[TASK on r²SCAN geometries] R3m InGaZnO4 with 11.1% of the Zn atoms replaced by Ti (1.4×10²¹ cm⁻³), crystal with Ga and Zn in separate layers, periodic array of neutral dopants, at the undoped r2SCAN lattice, no spin-orbit coupling (remark: not checked against measurements): mean energy of the third-lowest majority-spin Ti d level in the conduction band (above the valence band edge) = 5.71 eV, bottom of the third-lowest majority-spin Ti d level in the conduction band (above the valence band edge) = 5.61 eV, top of the third-lowest majority-spin Ti d level in the conduction band (above the valence band edge) = 5.86 eV, filling of the third-lowest majority-spin Ti d level in the conduction band = 0.0 %, share on Ti of the third-lowest majority-spin Ti d level in the conduction band = 68 %